Calculated properties

- bare W(110) surface relative to amorphous SiO₂ with 4.1 OH nm⁻², initial uptake of (tert-butylimido)tris(dimethylamido)tantalum after the inhibitor aniline (100 Pa; a full layer wherever it stays), precursor partial pressure 10 Pa: transition-state theory on rev-vdW-DF2//r²SCAN+rVV10 (no better than guessing on published processes) (remark: this method missed its lab check on sticking probabilities; first steps on ideal surfaces, not a film's selectivity; one patch of a glass that a learned potential made; the slab has a lower form; this approach missed its lab check on selectivity; uptake on W(110) is rough) log10 uptake rate on W(110) minus log10 uptake rate on SiO₂ at 150 °C -4.5, log10 uptake rate on W(110) minus log10 uptake rate on SiO₂ at 250 °C -5.7, log10 uptake rate on W(110) minus log10 uptake rate on SiO₂ at 350 °C -6.3
- the gas-phase dissociative electron attachment e⁻ + StBu → tBu + S⁻, parent molecule: tert-butanethiyl radical: CCSD(T)//ωB97X-D3(BJ) (remark: not checked against measurements) reaction threshold energy from thermochemistry at 0 K 0.92 eV
- hydroxylated monoclinic ZrO2(-111), with 4.5 bridging OH per nm², reaction Hf(NMe2)4 → Hf(NMe2)3* + NMe2* (Hf(NMe2)4 = tetrakis(dimethylamido)hafnium), 1.33 nm² cell: ωB97M-V//r²SCAN+rVV10 (remark: r2SCAN+rVV10 missed its lab check on barriers) transition-state energy referenced to the reactants at infinite separation -1.77 eV
- cubic Cu (copper) in Fm-3m, No. 225, Al-Cl pair (Al on Cu's site and Cl on Cu's site), 108-atom host supercell: PBEsol on rescaled r²SCAN geometries (remark: the same calculation in r2SCAN missed its lab check on indium's pairs in Cu and Ag) E_bind for the most energetically favourable geometry found (positive if bound) 0.013 eV
- a-InZnO (In:Zn = 1:3), O atom (neighbours Zn at 1.88 Å (which has 3 O), Zn at 2.06 Å (4 O), Zn at 2.06 Å (4 O), In at 2.19 Å (6 O)), defect-free quenched configuration #4: LAK ΔSCF on r²SCAN geometries (remark: not checked against measurements; a learned potential made the glass) oxygen 1s core-level binding energy minus its mean value in the film without defects 0.16 eV
- monoclinic ordered In₀.₁₂₅Al₀.₈₇₅N in Cm, No. 8, substitutional Bi impurity at the Al site, ordered compound, not a random alloy, Wyckoff site 2a, 4 × N at d_avg = 1.91 Å: DD-RSH-CAM (remark: spin-orbit coupling matters here, and is left out; a charge may not be stable) acceptor level (-1/0) above Ev 4.91 eV, acceptor level (-1/0) below Ec 0.32 eV, double acceptor level (-2/-1) above Ev 5.14 eV, double acceptor level (-2/-1) below Ec 0.08 eV
- gaseous AsF5, name: arsenic pentafluoride: ωB97M-V//ωB97X-D3(BJ) F 2p character of the orbital vacated on vertical ionization 100 %, root-mean-square radius of the orbital emptied on vertical ionisation 1.8 Å
- Co(acac)3 adsorbed on Si-terminated CoSi2(111), acac: acetylacetonate: rev-vdW-DF2 ΔE_ZPE,ads -0.02 eV, net adsorbate charge (Bader partitioning of the electron density) -1.07 e, work function shift on adsorption at 1 adsorbate per 1.49 nm² -1.56 eV, highest unscaled harmonic adsorbate frequency ω_max 3118 cm⁻¹